DFT results

amorphous SiO2 with 4.1×10¹⁴ OH/cm², MoO2Cl2 adsorbed on a full inhibitor layer of pinacolborane (bound by HBpin + H* → BC6H12O2* + H2; 2.8 per nm²), less one molecule per cell,, 1.45 nm² cell, gas at 10 Pa
functional: transition-state theory on r2SCAN+rVV10
remark: not checked against measurements; one patch of a glass that a learned potential made; the slab has a lower form; with estimated vibrations
log10 θeq of the intact molecule at 400 °C, neglecting reactions: -8.6